| Formula | System | Method | Si 3p AO contribution to the ionized MO (vertical ionization) [%] | Si 3s AO contribution to the ionized MO (vertical ionization) [%] | Cl 3p AO contribution to the ionized MO (vertical ionization) [%] | C 2p AO contribution to the ionized MO (vertical ionization) [%] | H 1s AO contribution to the ionized MO (vertical ionization) [%] | RMS radius of the orbital vacated by vertical ionization [Å] |
|---|---|---|---|---|---|---|---|---|
| gaseous Si(vinyl)Cl | name: chloro(vinyl)silicon | ωB97M-V//ωB97X-D3(BJ) | 36 | 26 | 15 | 12 | 4 | 1.8 |